Computed values

| Formula | Space group | Theory | Result |
|---|---|---|---|
| Mo3WV4 | Pmmm | DFT (r2SCAN) | V 3d electron count per atom (filled states) 3.9; V 3d-band center vs. EF (occupied states) -1.60 eV; W 5d electron count per atom (filled states) 5.0; W 5d-band center vs. EF (occupied states) -2.20 eV; Mo 4d electron count per atom (filled states) 5.4; Mo 4d-band center vs. EF (occupied states) -2.13 eV |
| Ag2TlPO4 | I222 | DFT (r2SCAN) | Tl 6s electron count per atom (filled states) 1.9; barycentre of the filled part of the Tl 6s band referenced to the valence band edge Ev -3.92 eV; Tl 6p electron count per atom (filled states) 0.7; barycentre of the filled part of the Tl 6p band referenced to the valence band edge Ev -4.02 eV; Ag 4d electron count per atom (filled states) 9.9; barycentre of the filled part of the Ag 4d band referenced to the valence band edge Ev -2.32 eV |
| SrGe2B2O8 | Pnma | DFT (r2SCAN) | Ge 4s electron count per atom (filled states) 0.5; barycentre of the filled part of the Ge 4s band referenced to the valence band edge Ev -7.92 eV; Ge 4p electron count per atom (filled states) 1.0; barycentre of the filled part of the Ge 4p band referenced to the valence band edge Ev -4.55 eV; B 2p electron count per atom (filled states) 1.0; barycentre of the filled part of the B 2p band referenced to the valence band edge Ev -5.18 eV |
| Sn2PtLa | Cmcm | DFT (r2SCAN) | Sn 5s electron count per atom (filled states) 1.4; Sn 5s-band center vs. EF (occupied states) -7.72 eV; Sn 5p electron count per atom (filled states) 2.7; Sn 5p-band center vs. EF (occupied states) -3.07 eV |
| Zr2Sc3Sb3 | P63/mcm | DFT (r2SCAN) | Sb 5p electron count per atom (filled states) 3.8; Sb 5p-band center vs. EF (occupied states) -3.56 eV |
| Bi2CdSe4 | C2/m | r2SCAN+rVV10 | Bi 6s electron count per atom (filled states) 2.0; barycentre of the filled part of the Bi 6s band referenced to the valence band edge Ev -10.24 eV; Bi 6p electron count per atom (filled states) 2.3; Cd 4d electron count per atom (filled states) 10; barycentre of the filled part of the Cd 4d band referenced to the valence band edge Ev -8.11 eV; Se 4p electron count per atom (filled states) 4.7 |
| In7Au4Sr3 | C2/m | DFT (r2SCAN) | Au 5d electron count per atom (filled states) 9.7; Au 5d-band center vs. EF (occupied states) -4.91 eV; In 5s electron count per atom (filled states) 1.3; In 5s-band center vs. EF (occupied states) -5.50 eV; In 5p electron count per atom (filled states) 2.4; In 5p-band center vs. EF (occupied states) -2.89 eV |
| LaNi2GeAs | P4/nmm | DFT (r2SCAN) | La 5d electron count per atom (filled states) 2.3; La 4f electron count per atom (filled states) 0.2; La 4f-band center vs. EF (occupied states) -1.94 eV; Ni 3d electron count per atom (filled states) 8.9; Ni 3d-band center vs. EF (occupied states) -1.97 eV; Ge 4s electron count per atom (filled states) 1.4 |